| Crystal | Space group | System | Method | Remark | Bulk modulus B0 [GPa] | observed |
|---|---|---|---|---|---|---|
| AlIn2N3 | P-3m1 | - | PBE | - | 184 | - |
| Se | Pm-3m | - | PBEsol | - | 82 | Se (P3121): bulk modulus 7.9 GPa (298 K, isothermal, crystalline) |
| Mn3PtN | P-4m2 | - | PET-OMat-S (machine-learned potential) | doubtful | 162 | - |
| InP | P6_3mc | in the unit cell of InAs | PBE | - | 33 | unstrained InP (zincblende, F-43m): bulk modulus 72.3 GPa |